MS0 run on Rh3Ti (P6_3/mmc) finished: DOS within ~0.2 eV of EF = 0.743 states/eV per atom
vdW-DF-C09 run on Ca3SeC3 (Cmmm) finished: volume per atom = 20.6 Å³/atom